Simulation summary

formula; space group; measured; theory; result
CN2O2Y2; P6_3/mmc; -; r2SCAN shifted to the HSE06 gap; "ordinary refractive index at 589 nm 1.85; c-axis refractive index at 589 nm 2.21"
CrO3Ti; P1; -; r2SCAN+U shifted to the HSE06 gap; "principal index of refraction at λ = 589 nm with vibration direction 41° from c 2.83; refractive index at 589 nm in a direction 52° from the b axis 3.06; RI at 589 nm (vibration direction 20° from a) 3.46"
Ba4SbAsI2; P2/m; -; r2SCAN+rVV10 shifted to the HSE06 gap; "b-axis refractive index at 589 nm 2.73; principal index of refraction at λ = 589 nm with vibration direction 8° from c 2.79; RI at 589 nm (almost normal to the bc plane) 2.82"
C15H18Cl2S2; C2/c; -; r2SCAN+rVV10 shifted to the HSE06 gap; "b-axis refractive index at 589 nm 1.77; RI at 589 nm (vibration direction 13° from a) 1.78; principal index of refraction at λ = 589 nm with vibration direction 38° from c 1.96"
C6H12N2O4Pd; P-1; -; r2SCAN+rVV10 shifted to the HSE06 gap; "RI at 589 nm (vibration direction 41° from a) 1.63; c-axis refractive index at 589 nm 1.75; refractive index at 589 nm in a direction 39° from the b axis 1.86"
spinel Mn2O4Zn; -; refractive index 2.34 (hetaerolite, at 589 nm, in the basal plane), refractive index 2.14 (hetaerolite, at 589 nm, along c); r2SCAN+U shifted to the HSE06 gap; "ordinary refractive index at 589 nm 2.29; c-axis refractive index at 589 nm 2.01"
Re2S3Se; P-1; -; r2SCAN+rVV10 shifted to the HSE06 gap; "index of refraction at 589 nm almost perpendicular to the ab-plane 3.09; refractive index at 589 nm in a direction 31° from the b axis 4.30; RI at 589 nm (vibration direction 3° from a) 4.68"
BeBi2Fr4; R-3m; -; r2SCAN shifted to the HSE06 gap + SOC; "ordinary refractive index at 589 nm 2.70; c-axis refractive index at 589 nm 3.57"
Ag2TaNbO6; P21212; -; r2SCAN shifted to the HSE06 gap; "refractive index along the a axis at 589 nm 2.39; b-axis refractive index at 589 nm 2.45; c-axis refractive index at 589 nm 2.44"
O14P5Y; C2/c; -; r2SCAN shifted to the HSE06 gap; "RI (589 nm, ⊥ bc plane) 1.59; b-axis refractive index at 589 nm 1.61; c-axis refractive index at 589 nm 1.62"
LiBr3; R-3m; -; r2SCAN+rVV10 shifted to the HSE06 gap; "ordinary refractive index at 589 nm 1.75; c-axis refractive index at 589 nm 3.54"
C30H28Cl2N4O2Pt; P-1; -; r2SCAN+rVV10 shifted to the HSE06 gap; "principal index of refraction at λ = 589 nm with vibration direction 16° from c 1.78; RI at 589 nm (vibration direction 35° from a) 1.81; refractive index at 589 nm in a direction 50° from the b axis 2.01"
CsPrSiTe4; P2_1/m; -; r2SCAN+rVV10 shifted to the HSE06 gap; "principal index of refraction at λ = 589 nm with vibration direction 34° from c 2.73; RI at 589 nm (vibration direction 14° from a) 3.05; b-axis refractive index at 589 nm 3.09"
Au4P10Pb; R3m; -; r2SCAN shifted to the HSE06 gap; "ordinary refractive index at 589 nm 4.73; c-axis refractive index at 589 nm 4.88"
BePuRbSe3; P2_1/m; -; r2SCAN+rVV10 shifted to the HSE06 gap; "principal index of refraction at λ = 589 nm with vibration direction 29° from c 2.13; RI at 589 nm (vibration direction 47° from a) 2.53; b-axis refractive index at 589 nm 2.72"
F5RbTi; Imma; -; r2SCAN shifted to the HSE06 gap; "refractive index along the a axis at 589 nm 1.44; b-axis refractive index at 589 nm 1.53; c-axis refractive index at 589 nm 1.53"